First-principles data

crystal; symmetry; case; functional; WF [eV]
Mg₂MoB₆; No. 191; (112̄1) face, top layer 3 B, then Mg₂Mo; DFT-r2SCAN; 4.12
Ru2Ge3; P-4c2; (001) surface, ending in Ru over 2 Ge; DFT-r2SCAN; 4.30